DFT results

According to PBEsol, TiWMoAl [F-43m] has a lowest Γ-point phonon frequency excluding acoustic modes (imaginary reported as negative) of 127.1 cm-1.
According to r2SCAN, the Au-Ag-Sn compound Au4Ag3Sn2 [C2/m, monoclinic] has a lowest Γ-point phonon frequency excluding acoustic modes (imaginary reported as negative) of 33.47 cm-1.
At the PBEsol level, Fe5PtPd4 [P4/mmm] shows a lowest Γ-point phonon frequency excluding acoustic modes (imaginary reported as negative) of 51.95 cm-1.
According to r2SCAN, SrCuMnSe3 (strontium copper manganese selenide) [P21/m, monoclinic] has a lowest Γ-point phonon frequency excluding acoustic modes (imaginary reported as negative) of 39.54 cm-1.
According to PBEsol, the Ti-Pt-In-Bi compound Ti2Pt2InBi [I-42d, tetragonal] has a lowest Γ-point phonon frequency excluding acoustic modes (imaginary reported as negative) of 66.49 cm-1.
At the PBEsol level, the W-Pt-Ni compound WPt2Ni [I4/mmm, tetragonal] shows a lowest Γ-point phonon frequency excluding acoustic modes (imaginary reported as negative) of 119.4 cm-1.
According to PET-OMat-S (machine-learned potential), the Au-Ag-Al compound Au3Ag3Al2 [P-62m, hexagonal] has a lowest Γ-point phonon frequency excluding acoustic modes (imaginary reported as negative) of 42.08 cm-1.
At the PET-MAD-S 1.6 (machine-learned potential) level, NaSnF2Cl [P21/m, monoclinic] shows a lowest Γ-point phonon frequency excluding acoustic modes (imaginary reported as negative) of 34.85 cm-1.
At the PBEsol level, V2Mn3CoSi2 (vanadium manganese cobalt silicide) [R3m, rhombohedral] shows a lowest Γ-point phonon frequency excluding acoustic modes (imaginary reported as negative) of 191.0 cm-1.
According to PBEsol, Fr2NaFeCl6 (francium sodium iron chloride) [Fm-3m, cubic] has a lowest Γ-point phonon frequency excluding acoustic modes (imaginary reported as negative) of 40.53 cm-1.
At the PET-MAD-S 1.6 (machine-learned potential) level, ZrTaC (zirconium tantalum carbide) [C2/m, monoclinic] shows a lowest Γ-point phonon frequency excluding acoustic modes (imaginary reported as negative) of 134.7 cm-1.
According to PET-OMat-S (machine-learned potential), the Ba-Rh-In compound BaRh2In [R-3m, rhombohedral] has a lowest Γ-point phonon frequency excluding acoustic modes (imaginary reported as negative) of 44.08 cm-1.